Compound; Space group; System; Theory; Remark; Specific surface energy [J m-2]
vanadium oxide (V5O12); I-4; (101) facet, alternative termination; r2SCAN meta-GGA; -; 0.4
Y2Fe14Co3; R-3m; (11-20) surface; r2SCAN meta-GGA; -; 2.2
intermetallic ScNi5; P6/mmm; (11-20) facet; r2SCAN meta-GGA; -; 2.2
iron nickel germanide (FeNi3Ge4); Pm; (11-1) facet; DFT (PBEsol); -; 1.7
titanium niobium telluride (TiNb3Te6); P6322; (11-22) facet; r2SCAN+rVV10; -; 0.8
C12H8N4S2; P21/c; (102) facet; r2SCAN+rVV10; -; 0.1
GaCuAs2Se2; Cm; (201) facet; r2SCAN meta-GGA; may be polar; 0.3
MnMoO4; I41md; (100) surface; r2SCAN meta-GGA; -; 0.4
intermetallic Mn3IrAl; P212121; (201) facet; r2SCAN meta-GGA; -; 2.0
mercury cadmium sulfide (HgCd4S5); I-4; (312) facet; r2SCAN+rVV10; -; 0.5
ScFe2Ge; P63/mmc; (0001) surface; r2SCAN meta-GGA; -; 1.3
SrTh2H6; P-3m1; (01-13) surface; r2SCAN meta-GGA; -; 1.1
intermetallic Sc2Pd3PtGa2; Pmc21; (100) facet; r2SCAN meta-GGA; -; 1.5
CaSn2O4; Imma; (011) surface; r2SCAN meta-GGA; may be polar; 1.0
SrSi6; Cmcm; (110) surface; r2SCAN meta-GGA; -; 0.7
niobium beryllium silicide (Nb4BeSi); P4/mcc; (100) facet; r2SCAN meta-GGA; -; 2.8